[r2SCAN+rVV10 shifted to the HSE06 gap] LiCaBiCl6 [P-31c]: refractive index at long wavelengths = 1.91, electronic permittivity = 3.65, refractive index at 589 nm = 1.97, birefringence at long wavelengths = 0.038, birefringence at 589 nm = 0.040, Abbe number = 24
[r2SCAN shifted to the HSE06 gap] MgZn2TeO6 [C2/c]: refractive index at long wavelengths = 1.86, electronic permittivity = 3.45, refractive index at 589 nm = 1.89, birefringence at long wavelengths = 0.020, birefringence at 589 nm = 0.017, Abbe number = 33